| compound | functional | result |
|---|---|---|
| F-43m AlAs(110) on Pnma GeSe(100) | r²SCAN+rVV10 with HSE06 band edges | valence offset (film less substrate) -0.53 eV; conduction offset (film less substrate) 0.12 eV |
| 1L-WTeSe/1L-ZrSe2 | r²SCAN+rVV10 with HSE06 band edges | electron barrier from the lower sheet into the upper 0.946 eV |